DFT results

With GGA-PBE, we obtain for WCoSr$_2$S$_6$ (space group Fm$\bar{3}$m) (8 GPa) a lattice constant a of 9.128 Å, a density of 5.330 g/cm³ and a mean distance to the nearest neighbour of 2.441 Å. With GGA-PBE, we obtain for Sn3GeSi2N8 (space group Pm) (+1.5% biaxial strain in the (100) plane) a lattice constant a of 8.305 Å, a lattice constant b of 3.255 Å, a lattice constant c of 8.519 Å, a density of 4.976 g/cm³, a mean distance to the nearest neighbour of 1.859 Å and a shortest distance from Sn to its first shell of neighbours of 1.990 Å. Calculations on BaSrRu2O6 (space group P4/mmm) (-4.5% biaxial strain in the (001) plane) with SevenNet-l3i5 (machine-learned potential) yield a volume of 12.4 Å³ per atom. With PBE+D3(BJ), we obtain for SnCoH$_3$ (space group Cmcm) (+1.5% strain applied along the [001] axis) a density of states within about 0.2 eV of the Fermi level of 0.395 states/eV per atom, an energy relative to the unstrained cell of 0.496 meV/atom and a uniaxial stress, positive in tension of 1.257 GPa. Calculations on Co$_2$PCl (space group R3m) (2 GPa) with rev-vdW-DF2 yield a volume of 15.8 Å³ per atom. Calculations on CaKCO$_3$F (space group P$\bar{6}$m2) (-1% (0001) biaxial strain) with GGA-PBE yield an electron effective mass of 0.61 electron masses. Calculations on ordered Ge$_{0.25}$Si$_{0.75}$C (space group P3m1) with PET-OMat-S+D3(BJ) (machine-learned potential) yield a volume of 10.7 Å³ per atom. With GGA-PBE, we obtain for BiSn$_2$ScO$_6$ (space group Imm2) (-3% (001) biaxial strain) a hole mass (harmonic mean over directions) of 0.915 m_e, an energy relative to the unstrained cell of 15.63 meV/atom and a mean in-plane stress, positive in tension of -5.192 GPa.